compound; symmetry; system; functional; total magnetic moment per atom [Bohr magnetons per atom]; experiment
hexagonal DyZnTl; P6_3/mmc; -; DFT-PBEsol; 1.6; -
h-LuFeO3; P6_3cm; -2.4% uniaxial strain along [0001]; RPBE; 0.9; unstrained LuFeO3 (orthoferrite, Pnma): saturation moment per atom = 0.0108 μB (in a saturating field, weak ferromagnetic moment of canted antiferromagnet)
TmYAg2; Fm-3m; +1.5% biaxial strain in the (111) plane; PW91; 0.3; -
rocksalt iron(II) oxide; -; started as rocksalt; SCAN; 2.0; -